N_i point defect near the interface of a-HfO₂ on a-InGaZn₄O₇, 0.6 Å into the amorphous HfO2 from interface 2, bonded to 3 O at charge +5, bonded to 1 Hf + 1 In + 1 O + 1 Zn at charge -1 / HSE06 (remark: one site in one model; its depth differs with its charge; this method missed its lab check) / isotropic N-14 hyperfine coupling of the atom with the most spin (charge state +4) 104.1 MHz